amorphous ternary oxide containing indium and zinc in a mole ratio of 1 to 2, O atom (neighbours In at 2.16 Å (which has 4 O), In at 2.25 Å (6 O), In at 2.37 Å (6 O), In at 2.44 Å (6 O); 2.66 Å from the defect) at an O vacancy (charge +1; the missing O was bonded to 2 In and 2 Zn; nearest metals In at 1.8 Å, Zn at 2.0 Å, In at 2.6 Å, Zn at 3.0 Å and Zn at 3.0 Å)
functional: LAK on r2SCAN geometries
remark: a learned potential made the glass; this form is never the stable one in HSE06
N<sub>s</sub>↑ − N<sub>s</sub>↓ in the atom's PAW sphere: 0.005 electrons
l = 1 projected spin population in the atom's PAW augmentation sphere: 0.092 electrons

tungsten (#229), F<sub>i</sub> defect, under 1 bar of F2, if no compound forms
functional: PBEsol on rescaled r2SCAN geometries
remark: not checked against measurements
log₁₀ c<sub>eq</sub> (dissolved F atoms per host atom, T = 100 °C): -44.1
log₁₀ c<sub>eq</sub> (dissolved F atoms per host atom, T = 400 °C): -26.2
log₁₀ c<sub>eq</sub> (dissolved F atoms per host atom, T = 800 °C): -17.9

amorphous Ta<sub>2</sub>O<sub>5</sub> film surface with an areal OH density of 4.7/nm², reaction OH* + BuSH → SBu* + H2O (BuSH = butanethiol), 1.27 nm² cell, gas at 10 Pa
functional: transition-state theory on r2SCAN+rVV10
remark: not checked against measurements; one patch of a glass that a learned potential made; the slab has a lower form
k<sub>B</sub> T² d ln k<sub>des</sub>/dT for the gaseous product at 250 °C: 0.64 eV
log10(A<sub>des</sub> / s⁻¹) for the gaseous product at 250 °C: 16.0
log10(k<sub>des</sub>/s⁻¹) of the gaseous product at 250 °C: 9.8

bare Ge(100) in the p(2×2) buckled-dimer reconstruction, F atom (bonded to Ge of the surface; F-surface Ge 1.76 Å) of reacted XeF2 (split into Xe (with no bond to the surface) and 2 × F (on Ge)), coverage 0.78 per nm²
functional: PBEsol ΔSCF on r2SCAN+rVV10 geometries
remark: its lab check passed, but had no case like this; other products may be lower
F 1s binding energy (referenced to the vacuum level of the adsorbate-free surface, calibrated to one measured line): 688.89 eV

dangling bond of N3≡Si• type near the GaN(1-100)/Si<sub>3</sub>N<sub>4</sub> interface, 5.0 Å into the amorphous Si3N4 from interface 2, total charge 0, reaction: Si• + H2 → Si-H + H
functional: r2SCAN + transition-state theory with a kT/h prefactor
remark: one path at one site in one model; the released atom ends up bonded, not free; an end point may not be fully relaxed; the bonds that change differ from those named; more than one step, with one saddle converged; not checked against measurements
common logarithm of the forward rate coefficient in s⁻¹, with zero-point correction, at 125 °C: 9.7
common logarithm of the forward rate coefficient in s⁻¹, with zero-point correction, at 400 °C: 11.3

the Rh vacancy on Rh-terminated Pnma Rh2Si(100), ideal cut, lowest-energy termination
functional: PBEsol
remark: the same calculation in r2SCAN missed its lab check on pure metals' adatoms; a lower path may exist; a lower form of the defect may exist
migration barrier across [010]: 2.42 eV
activation energy for diffusion perpendicular to [010] (formation + migration), stoichiometric crystal at 300 °C: 2.66 eV

reaction Mo((CH3)3CN)2Cl2* → Mo(CH3C(CH2)(CH3)N)((CH3)3CN)Cl2* + H* on Mo(110)
functional: r2SCAN+rVV10//rev-vdW-DF2
remark: the same calculation in rev-vdW-DF2 missed its lab check; it probably has a faster way to split
activation barrier relative to the adsorbed reactant: 0.73 eV
transition-state level on the energy profile, with the gas-phase reactant as zero: -5.39 eV

Si(110) with a monolayer of H (one on each outermost Si atom), etch step (*Si)(*SiH)2SiCl + HCl(g) → (*SiH)2SiCl2 + *SiH (HCl breaking the Si-Si back bond), 1.25 nm² cell
functional: transition-state theory on rev-vdW-DF2//r2SCAN+rVV10
remark: r2SCAN+rVV10 missed its lab check on barriers
log10(r/s⁻¹) for barrier crossing per vacant site from the gas at 1 Torr and 25 °C: -29.0
log10(r/s⁻¹) for barrier crossing per vacant site from the gas at 1 Torr and 250 °C: -15.0
log10(r/s⁻¹) for barrier crossing per vacant site from the gas at 1 Torr and 600 °C: -7.4
log10 of the elementary-step rate constant in s⁻¹ from the adsorbed state at T = 25 °C: -22.7
log10 of the elementary-step rate constant in s⁻¹ from the adsorbed state at T = 250 °C: -7.7

amorphous InGaZnO4 of low density (5.53 g/cm³), O atom (bonded to 3 In and 1 Ga; 3.15 Å from the defect) at an O vacancy holding two H (charge +2; as one H on metal and a hydroxyl; the missing O was bonded to 2 In and 1 Zn; nearest metals In at 2.1 Å, In at 2.1 Å, Zn at 2.6 Å, Zn at 3.6 Å and Zn at 3.6 Å)
functional: r2SCAN
remark: such values missed their lab check; a learned potential made the glass
electric quadrupole coupling constant C_Q of the O-17 nucleus: -2.49 MHz
η<sub>Q</sub>: 0.22

bare Ir(111) surface, C atom (in CH2; bonded to 2 H, and to 2 Ir of the surface) of the adsorbed product of the step Me* → CH2* + H* (earlier: Me is adsorbed alone), coverage 0.98 per nm²
functional: RPBE ΔSCF on r2SCAN+rVV10 geometries
remark: the product may have lower forms
binding energy of the C 1s photoemission line (zero at the Fermi level, calibrated using one measured line): 283.12 eV

hydrogen loss from adsorbed CNH (CNH* → CN* + H*) on the Ni/Si-terminated NiSi(010) slab with bulk axes b < a < c
functional: optB88-vdW//rev-vdW-DF2
remark: the same calculation in rev-vdW-DF2 missed its lab check
activation barrier relative to the adsorbed reactant: 0.89 eV

CH adlayer on Si-terminated MnP-type RhSi(011) (b < a < c), 1.58 nm² cell
functional: r2SCAN+rVV10//rev-vdW-DF2
remark: not checked against measurements; the surface itself rearranges
average formation energy per adsorbate with respect to CH<sub>4</sub> and H<sub>2</sub> gases, 12.0 adsorbates/nm²: 2.21 eV
average formation energy per adsorbate with respect to CH<sub>4</sub> and H<sub>2</sub> gases, 12.6 adsorbates/nm²: 2.32 eV

amorphous ternary oxide containing gallium and zinc in a mole ratio of 1 to 2, O atom (neighbours Zn at 1.89 Å (which has 4 O), Zn at 1.98 Å (4 O), Ga at 2.01 Å (4 O), Zn at 2.12 Å (4 O); 2.99 Å from the defect) at an O vacancy (charge +1; the missing O was bonded to 1 Ga and 3 Zn; nearest metals Ga at 2.0 Å, Zn at 2.1 Å, Zn at 2.3 Å, Zn at 2.4 Å and Zn at 3.5 Å)
functional: LAK on r2SCAN geometries
remark: a learned potential made the glass; this form is never the stable one in HSE06
N<sub>s</sub>↑ − N<sub>s</sub>↓ in the atom's PAW sphere: 0.007 electrons
l = 1 projected spin population in the atom's PAW augmentation sphere: 0.040 electrons

Hf<sub>0.5</sub>Zr<sub>0.5</sub>O<sub>2</sub>, polar orthorhombic phase (Pca21), (111) film at +2% biaxial strain, one quasi-random Hf16Zr16O64 cell, lowest unconstrained path found for polarization reversal in 32 formula units
functional: r2SCAN+rVV10
remark: the saddle is unconfirmed
volume per cation site (TS): 33.92 Å³
theoretical bandgap energy (at the transition state): 4.68 eV

bare Ru(0001) surface, C atom (in CO; bonded to O, and to 3 Ru of the surface) of reacted tricarbonyl(1,3-cyclohexadiene)ruthenium (split into C8H8O2Ru (on Ru) and CO (on Ru)), coverage 0.99 per nm²
functional: PBEsol ΔSCF on r2SCAN+rVV10 geometries
remark: not checked against measurements; other products may be lower
core-level C 1s binding-energy shift (relative to C bonded to O and Ru in gaseous Ru(chd)(CO)3, after adding the adsorbate-free surface's work function): -2.66 eV

single gas-phase pair of neutral Mn and W atoms, lowest electronic state found, relative to the separate atoms
functional: scalar-relativistic CCSD(T)
remark: not checked against measurements; lacks spin-orbit coupling, which matters here; less sure, as one determinant describes the pair poorly
potential energy of interaction with the atoms 1.5 Å apart: 5.549 eV

c-indium oxide, vanadium incorporated on the indium sublattice, C2-symmetric In site, charge +2
functional: PBEsol
V self-force constant along the softest principal axis: 23.9 eV/Å²
on-site force constant of V along the intermediate principal axis: 27.4 eV/Å²
on-site force constant of V along the stiffest direction: 31.3 eV/Å²

Zr(cyclo[CCHCHCHCH])(CH3)2Cp adsorbed on Si-terminated ZrSi2(021) (axes c < a < b)
functional: r2SCAN+rVV10//rev-vdW-DF2
remark: the same calculation in rev-vdW-DF2 missed its lab check
energy of formation from Zr(s), CH<sub>4</sub>(g) and H<sub>2</sub>(g): 10.55 eV

single gas-phase pair of neutral P and Cr atoms, lowest electronic state found, the interaction energy over the bare nuclei's repulsion
functional: scalar-relativistic r2SCAN
remark: not checked against measurements
interatomic screening function at 0.5 Å separation: 0.0735
interatomic screening function at 0.6 Å separation: 0.0521
interatomic screening function at 0.7 Å separation: 0.0381
interatomic screening function at 0.8 Å separation: 0.0267
interatomic screening function at 0.9 Å separation: 0.0180
interatomic screening function at 1 Å separation: 0.0123

an isolated pair of neutral V and Ir atoms, lowest electronic state found, classical scattering by the repulsive part of the potential, by centre-of-mass energy
functional: scalar-relativistic r2SCAN
remark: not checked against measurements
transport cross section at 100 eV: 3.96 Å²
transport cross section at 300 eV: 2.64 Å²
transport cross section at 1000 eV: 1.54 Å²
transport cross section at 3000 eV: 0.839 Å²

aqueous-phase hydrolysis of the Ga-P linkage by H<sub>3</sub>O⁺ in the Ga(OH)<sub>2</sub>(H<sub>2</sub>O)-PH<sub>2</sub> cluster representing GaP, no further explicit waters, etchant at 1 mol/L, hydrolysis
functional: LC-ωPBE-D3(BJ)/SMD//B3LYP-D4
remark: this method missed its lab check; includes the metal's uptake of water; the metal may hold too few waters; with so few waters the separated reactants lie too high, so the etchant seems too reactive
ΔG of the reactant complex vs. separated reactants (25 °C): -61.6 kJ/mol
Gibbs energy of the first transition state relative to the separated reactants (2 H transfers, 25 °C): 7.0 kJ/mol
G<sub>INT</sub> − ΣG(isolated reactants) at 25 °C for the intact-bond intermediate with nothing new on the metal apart from water: -59.3 kJ/mol
ΔG of TS2 vs. separated reactants (Ga–P cleavage, 25 °C): -43.2 kJ/mol
free energy of the product complex with respect to the isolated reactants at 25 °C: -50.0 kJ/mol

monoclinic hafnium oxide, La<sub>Hf</sub> defect, charge +1, spin 1, about C1 symmetry, nucleus: Hf with 7 O at 2.04 to 2.18 Å, 2.04 Å from the atom with the most spin
functional: PBEsol on HSE06 geometries
remark: a lower, rearranged state exists; the isotropic part lacks core polarization
A<sub>iso</sub>(¹⁷⁷Hf): -9.45 MHz
dipolar ¹⁷⁷Hf hyperfine coupling constant T (A∥ = a<sub>iso</sub> + 2T): 0.20 MHz

O vacancy in the vicinity of the a-In<sub>3</sub>GaZn<sub>2</sub>O<sub>8</sub>/a-Al<sub>2</sub>O<sub>3</sub> interface, 2.6 Å into the amorphous In3GaZn2O8 from interface 1, at a site bonded to 3 In + 1 Zn
functional: HISS
remark: one site in one model; shallow levels aren't counted; the defect moves or rebonds away from this site; a lower structure may be missing
energetically favored charge state with the Fermi level at the top of the valence band of amorphous In<sub>3</sub>GaZn<sub>2</sub>O<sub>8</sub>: 2 e
stable charge q with the Fermi energy at the amorphous In<sub>3</sub>GaZn<sub>2</sub>O<sub>8</sub> conduction-band edge: 0.00 e

Al/Ru-terminated RuAl(110) with one Ru atom 4.2 Å below the surface replaced by O, O relaxes off the site
functional: RPBE on rescaled rev-vdW-DF2 geometries
remark: the same calculation in rev-vdW-DF2 missed its lab check on pure metals
substitution energy of O for Ru (O referenced to gas-phase H<sub>2</sub>O minus H<sub>2</sub>, Ru to solid Ru): 2.86 eV

second transition state for cleavage of the Ge–O bond in the GeO<sub>2</sub> cluster model Ge(OH)<sub>3</sub>-OGeH<sub>3</sub> by OH⁻ in water, 3 further explicit waters, etchant at 1 mol/L, associative path; at this point: Ge-O breaks
functional: ωB97M-V/SMD//B3LYP-D4
WBI(Ge–O_leaving): 0.13
intrinsic atomic orbital partial charge on the central germanium atom: 1.74 e
IAO charge on the leaving O: -0.97 e

amorphous In-Ga-Zn oxide (In:Ga:Zn = 1:3:6), Zn atom (bonded to 3 O and 1 H; to 3 O without the defect; 1.91 Å from the defect) at interstitial H (charge -1; as H on metal; nearest metals Ga at 1.6 Å, Zn at 1.9 Å, Zn at 2.6 Å, Ga at 2.7 Å and Ga at 3.1 Å)
functional: r2SCAN
remark: such values missed their lab check; a learned potential made the glass; usually not the lowest form at this charge
C_Q(⁶⁷Zn): 42.6 MHz
η<sub>Q</sub>: 0.15

gas-phase dissociation NEtMe2 → CH3N(CH2)CH2CH3 + H, parent molecule: ethyldimethylamine
functional: r2SCAN-D4//ωB97X-D3(BJ)
remark: not checked against measurements
BDE(0 K): 3.69 eV

adsorbed Sb cluster of size n = 6 on Ti(0001), lowest flat-lying form
functional: PBEsol
remark: the program warned about an electronic state; the slab's magnetism may be an artefact
closest Sb···Sb contact within the cluster: 2.97 Å
d<sub>min</sub>(Ti_surf): 2.63 Å
cluster-projected net spin moment, Hirshfeld scheme: 0.0 μB
E<sub>adh</sub> (vs. isolated cluster at its as-adsorbed geometry, positive if bound): 20.44 eV

α-cristobalite SiO2(101) with 4.9 single silanols per nm², band of the torsion of OH bonded to Si (one mode per cell) at the reacting site before the step O-HfCl3* + N2H4 → O-HfCl2(NHNH2)* + HCl (earlier: HfCl4 binds at O-H and loses Cl as HCl), 1.6 nm² cell
functional: PBEsol
remark: not checked against measurements; rough, from few k-points
infrared intensity per cell, sum of the two in-plane polarizations: 110 km/mol

clean TiN(100) slab, surface Ti atom (bonded to 5 N, and to N of the adsorbate; 0.2 Å above the adsorbate-free surface's top heavy atom) beside intact adsorbed NO, coverage 0.86 per nm²
functional: r2SCAN ΔSCF on r2SCAN+rVV10 geometries
remark: its lab check passed, but had no case like this
titanium 2p3/2 core-electron binding energy shift (ΔCEBE) from the same level in the substrate: -0.09 eV
ΔBE_initial(Ti 2p3/2) vs. substrate peak: -0.52 eV
final-state term of ΔE<sub>B</sub>(Ti 2p3/2) relative to the substrate peak: 0.43 eV

rutile TiO2 with 1 Mg for Ti and 2 F for O in 8 formula units, lowest arrangement found, stress-free, space group C2/m, the ideal rutile cell's axes a ≤ b
functional: LDA
remark: the same calculation in PBEsol on the r2SCAN+rVV10 structure missed its lab check
optical dielectric constant ε<sub>opt</sub> (E ∥ a): 5.97
optical dielectric constant along the b axis: 5.97
ε^∞_cc: 7.18

amorphous InGaZnO_x (In/Ga/Zn molar ratio 4/1/1), In atom (bonded to 5 O; to 6 O without the defect; 2.26 Å from the defect) at an O vacancy (charge 0; the missing O was bonded to 2 In and 2 Ga; nearest metals Ga at 1.5 Å, Ga at 1.7 Å, In at 2.3 Å, In at 2.4 Å and Ga at 3.4 Å)
functional: r2SCAN
remark: not checked against measurements; a learned potential made the glass; the structure isn't a minimum in HSE06; with the core hole its sign may differ
initial-state ΔBE(In 1s) vs. the In mean in the defect-free film: -0.03 eV
initial-state ΔBE(In 1s) vs. the same atom without the defect: 0.30 eV